Computed values

HSE06 predicts that Sn on Se's site in zinc-blende ZnSe (F-43m) (remark: a further charge may be stable) has a highest stable defect charge state of 4 e.
r2SCAN+rVV10 predicts that H2 adsorbed on amorphous InGaZnO4 with 6.9 OH per nm² (coverage 0.86 per nm², intact) (remark: one small patch, and a learned potential made the glass; the surface is metastable, as it has a lower form) has a shortest nonbonded distance from H of the adsorbed species to O of the substrate surface of 2.48 Å and a largest adsorption-induced change in H-H bond length of 0.008 Å.
r2SCAN+rVV10 gives a missing S atom in an unsupported single layer of 2H-MoS2 under an in-plane biaxial tensile strain of 2% (remark: such values missed their lab check) a (-/0) acceptor level above the valence band of 1.23 eV, a (-/0) acceptor level below the conduction band of 0.06 eV and a (0/-1) charge transition level relative to the vacuum level of -4.79 eV.
transition-state theory on r2SCAN+rVV10 predicts that the reaction Mo(NMe2)4 → Mo(NMe2)3* + NMe2* (Mo(NMe2)4 = tetrakis(dimethylamido)molybdenum) at a full inhibitor layer of (dimethylamino)trimethylsilane (bound by SiMe3(NMe2) → SiC5H14N* + ½ H2; 2.0 per nm²), less one molecule per cell, on bare W(110) (1.48 nm² cell, gas at 10 Pa) (remark: not checked against measurements; with estimated vibrations) has an Arrhenius parameter Ea for the rate constant from the adsorbed state at 250 °C of 0.58 eV, a log10 of the attempt frequency for reaction from the adsorbed state in s⁻¹ at 250 °C of 13.1, a log10 of the rate constant from the adsorbed state in s⁻¹ at 250 °C of 7.5, a log10(k_−1/s⁻¹) for the reverse step at 250 °C of 8.1 and a log10 of the site-normalized forward reaction rate in s⁻¹ at 250 °C, treating the reaction as irreversible of 4.1.
PBE0-D3(BJ)//ωB97X-D3(BJ) gives the gas-phase dissociative ionization e⁻ + AsH2(NHMe) → AsH2 + NHMe⁺ (rearranged) + 2 e⁻ (remark: not checked against measurements) a thermodynamic threshold energy at 0 K of 8.52 eV.
a collision-limit estimate on ωB97M-V//PBE0-D3(BJ) predicts that the gas-phase reaction SiF3(NCO) → SiF3 + NCO (remark: not checked against measurements) has an upper-limit estimate of log10(k∞ / s⁻¹) at T = 200 °C of -40.9, an upper-limit estimate of log10(k∞ / s⁻¹) at T = 300 °C of -30.6 and an upper-limit estimate of log10(k∞ / s⁻¹) at T = 400 °C of -23.3.
rev-vdW-DF2 gives a parallel bilayer of PtSe2 on HfS2 in AbC BcA stacking (sites lettered from the bottom, anions in capitals, strained to a common lattice) (remark: not checked against measurements) an electrostatic potential of the top vacuum region relative to the bottom one of 28.9 mV, an interlayer shear frequency ωS in the rigid-layer model of 12.0 cm^-1 and a rigid-layer LBM frequency of 27.6 cm^-1.
RPBE//r2SCAN+rVV10 gives the etch step (*O)2HfF2 + HF(g) → (*O)HfF3 + *OH (HF breaking the Hf-O back bond; once the site has reacted with 1 HF; Hf in place of the reacting Si atom; the site also has a dative bond to *OH) on α-cristobalite SiO2(101) slab terminated by 4.9 single Si–OH groups per nm² of surface (1.63 nm² surface cell) (remark: r2SCAN+rVV10 missed its lab check on barriers; the saddle covers only part of the step) an E_act (adsorbed reactants → TS) of 0.10 eV, a transition state energy ETS referenced to the free reactants of -0.06 eV, an Ea,rev (from an intermediate) of 0.31 eV and an overall energy barrier (largest rise from any state to a later one) of 0.25 eV.
r2SCAN+rVV10 gives adsorption system of CF2 on hydroxylated HfO2(001) (monoclinic phase), 7.6 bridging OH nm^-2 (0.95 intact molecules per nm²) (remark: at best metastable, as a reacted form is lower in r2SCAN+rVV10) a Q_Bader(adsorbate), net of -0.09 e and a vacuum energy level shift on adsorption of 0.37 eV.
harmonic transition-state theory on RPBE//rev-vdW-DF2 predicts that the reaction Ru(CH2CHCHCH2)(PhEt)* → Ru(cyclo[C(CHCH3)CHCHCHCHCH])(CH2CHCHCH2)* + H* on Ru(0001) (PhEt: ethylbenzene) has a log10 of the forward rate coefficient in s⁻¹ at 200 °C of 8.1, a log10 of the forward rate coefficient in s⁻¹ at 300 °C of 9.0, a log10 of the forward rate coefficient in s⁻¹ at 400 °C of 9.7, a log10 of the reverse reaction rate per site in s⁻¹ at unit coverages and 300 °C of 2.2 and a log10 of the reactive uptake coefficient per gas-surface collision at T = 300 °C of -5.5.
PBEsol ΔSCF on r2SCAN+rVV10 geometries gives a surface Ti atom (bonded to 8 Si, and to S of the adsorbate; level with the adsorbate-free surface's top heavy atom) beside intact adsorbed H2S on bare C54-TiSi2(001) (coverage 0.64 per nm²) (remark: its lab check passed, but had no case like this; the thin slab distorts; the surface is metastable, as it has a lower form; at best metastable, as a reacted form is lower) a titanium 2p3/2 core-electron binding energy shift (ΔCEBE) from the same level in the substrate of 0.46 eV.
HSE06 on r2SCAN geometries gives interstitial Sc in amorphous SiO2 (total charge +3, EF halfway between the band edges, sample mean over cells with the metal at each cell's lowest-energy site) (remark: not checked against measurements; a learned potential made the glass) a formation energy with μ_Sc set to the energy of an isolated Sc atom of -2.74 eV.
r²SCAN gives an In atom (bonded to 4 O; 3.92 Å from the defect) at interstitial H (charge +1; as a hydroxyl; nearest metals In at 2.7 Å, In at 2.7 Å, In at 2.7 Å, In at 2.8 Å and In at 2.9 Å) in In2O3 in the amorphous state (remark: such values missed their lab check, which had only other elements; a learned potential made the glass) a ¹¹⁵In quadrupolar coupling constant C_Q of 96 MHz and an asymmetry parameter η of the electric field gradient tensor of 0.59.
r2SCAN-D4//ωB97X-D3(BJ) gives the reaction SnF2(OH)2(g) → SnF2(OH)(g) + OH(g) (remark: not checked against measurements) a D_0 of 3.50 eV.
PBEsol on rescaled r2SCAN geometries gives a self-supporting film (orientation (11-20), thickness 1.76 nm) of TaN (P-6m2) (12-layer slab at 300 K, current in the [1-100] direction) (remark: not checked against measurements) a Sharvin conductance per unit width with EF shifted by -0.2 eV of 4.60 G₀/nm, a Sharvin conductance per unit width with EF shifted by -0.1 eV of 3.98 G₀/nm, a Sharvin conductance per unit width with EF shifted by +0.1 eV of 3.65 G₀/nm and a Sharvin conductance per unit width with EF shifted by +0.2 eV of 3.93 G₀/nm.
transition-state theory on rev-vdW-DF2//r2SCAN+rVV10 gives bis(cyclopentadienyl)dimethylhafnium adsorbed on clean (100)-oriented TiN surface (at a gas pressure of 10 Pa, in a 1.16 nm² simulation cell) (remark: not checked against measurements) a log₁₀ of the equilibrium fractional surface coverage of the undissociated molecule at 250 °C, reactions excluded of -7.3.